First-principles data

formula; symmetry; functional; permittivity at 633 nm (ε1); permittivity at 633 nm (ε2)
Al4Au3PtCa2; #115; DFT-r2SCAN; -12; 12
AuIn2Ga2; P4/mbm; DFT-r2SCAN; -33; 31